Calculated properties

Within transition-state theory on r2SCAN+rVV10, the reaction HfCp(OMe)3 → Hf(C5H5)(OMe)2* + OMe* (HfCp(OMe)3 = (cyclopentadienyl)trimethoxohafnium) at a full inhibitor layer of (dimethylamino)trimethylsilane (bound by SiMe3(NMe2) → SiC5H14N* + ½ H2; 2.0 per nm²) on bare W(110) surface (A = 1.48 nm², P = 10 Pa) (remark: not checked against measurements; from a constrained structure, not a true saddle; its electronic state is in doubt; the inhibitors move aside, over an unknown barrier; with estimated vibrations) is found to have a log10 of the attempt frequency for reaction from the adsorbed state in s⁻¹ at 250 °C of 8.2 and a log10 k_fwd (k_fwd in s⁻¹, adsorbed reactant) at 250 °C of -11.1.

The reaction C-H* + RuO4 → C-(RuO4·H)* at a full inhibitor layer of butyltrihydroxysilane (bound by Si(nBu)(OH)3 → SiC4H11O3* + H*; 2.8 per nm²) on methylated amorphous SiO2 with 2.8 × 10¹⁴ Si-CH3/cm² and 1.4 × 10¹⁴ OH/cm² (SiOCH model) (A = 1.45 nm², P = 10 Pa) was studied in transition-state theory on r2SCAN+rVV10 (remark: not checked against measurements; an unconfirmed saddle; one patch of a glass that a learned potential made; the slab may have a lower form; with estimated vibrations), where its log10 of the attempt frequency for reaction from the adsorbed state in s⁻¹ at 250 °C equals 11.4 and its log10 k_fwd (k_fwd in s⁻¹, adsorbed reactant) at 250 °C equals -2.4.

The reaction [C6H17N2Si]* + Ru(EtCp)2 → EtCp* + [C6H17N2Si]Ru(EtCp)* (Ru(EtCp)2 = bis(ethylcyclopentadienyl)ruthenium) at a full inhibitor layer of bis(dimethylamino)dimethylsilane (bound by SiMe2(NMe2)2 → SiC6H17N2* + ½ H2; 1.9 per nm²) on bare Ru(0001) surface (A = 1.57 nm², P = 10 Pa) was studied in transition-state theory on r2SCAN+rVV10 (remark: not checked against measurements; a structure isn't fully relaxed; from a constrained structure, not a true saddle; with estimated vibrations), where its log10 of the attempt frequency for reaction from the adsorbed state in s⁻¹ at 250 °C equals 12.8 and its log10 k_fwd (k_fwd in s⁻¹, adsorbed reactant) at 250 °C equals -28.2.

Within transition-state theory on r2SCAN+rVV10, the reaction Mo(CO)6 → MoC6O6(NH2)* (in which the surface's Si-N bond parts, with what it took from the surface in brackets) at a full inhibitor layer of HCOOH (bound by HCOOH + NH2* → CHO2* + NH3; 4.3 per nm²), less one molecule per cell, on amorphous Si3N4 with surface densities of 4.3 NH2 and 4.3 NH per nm² (A = 1.16 nm², P = 10 Pa) (remark: not checked against measurements; an unconfirmed saddle; its edge-sharing tetrahedra may be unusually reactive; one patch of a glass that a learned potential made; the slab has a lower form; with estimated vibrations) is found to have a log10 of the attempt frequency for reaction from the adsorbed state in s⁻¹ at 250 °C of 10.6 and a log10 k_fwd (k_fwd in s⁻¹, adsorbed reactant) at 250 °C of -2.6.

The reaction Ru(PhEt)(Et-chd) → Ru(PhEt)* + Et-chd (Ru(PhEt)(Et-chd) = (1-ethyl-1,4-cyclohexadiene)(ethylbenzene)ruthenium) on a-HfO2 slab with 6.7 surface OH per nm² (A = 1.19 nm², P = 10 Pa) was studied in transition-state theory on r2SCAN+rVV10 (remark: this method missed its lab check on sticking probabilities; a higher saddle may lie on the way; a lower path may exist; a structure isn't fully relaxed; crowded by its periodic images; one patch of a glass that a learned potential made; the saddle may be that of another motion; with estimated vibrations), where its log10 of the attempt frequency for reaction from the adsorbed state in s⁻¹ at 250 °C equals 12.2 and its log10 k_fwd (k_fwd in s⁻¹, adsorbed reactant) at 250 °C equals -12.4.

Within transition-state theory on r2SCAN+rVV10, the reaction Hf(NMe2)4 → Hf(NMe2)3* + NMe2* (Hf(NMe2)4 = tetrakis(dimethylamido)hafnium) at a full inhibitor layer of methanesulfonic acid (bound by MeSO3H → CH3SO3* + ½ H2; 5.4 per nm²) on bare Cu(111) (1.48 nm² cell, gas at 10 Pa) (remark: not checked against measurements; a lower path may exist; the inhibitors move aside, over an unknown barrier; the reference layer relaxed to a lower form; with estimated vibrations) is found to have a log10 of the attempt frequency for reaction from the adsorbed state in s⁻¹ at 250 °C of 9.9 and a log10 k_fwd (k_fwd in s⁻¹, adsorbed reactant) at 250 °C of -4.1.

The reaction Mo(PhEt)2 → Mo(PhEt)* + PhEt* (Mo(PhEt)2 = bis(ethylbenzene)molybdenum) on bare Mo(110) surface (A = 1.12 nm², P = 10 Pa) was studied in transition-state theory on r2SCAN+rVV10 (remark: this method missed its lab check on sticking probabilities; a higher saddle may lie on the way; crowded by its periodic images; the adsorbed molecule has a nearly broken bond; the saddle may be that of another motion; with estimated vibrations), where its log10 of the attempt frequency for reaction from the adsorbed state in s⁻¹ at 250 °C equals 15.2 and its log10 k_fwd (k_fwd in s⁻¹, adsorbed reactant) at 250 °C equals 6.5.

The reaction [C4H9S]* + SiH2I2 → I* + [C4H9S]SiH2I* at a full inhibitor layer of butanethiol (bound by BuSH → C4H9S* + ½ H2; 5.6 per nm²), less one molecule per cell, on pristine TiN(100) (A = 1.78 nm², P = 10 Pa) was studied in transition-state theory on r2SCAN+rVV10 (remark: not checked against measurements; other bonds change too; the reference layer relaxed to a lower form; with estimated vibrations), where its log10 of the attempt frequency for reaction from the adsorbed state in s⁻¹ at 400 °C equals 13.4 and its log10 k_fwd (k_fwd in s⁻¹, adsorbed reactant) at 400 °C equals 3.4.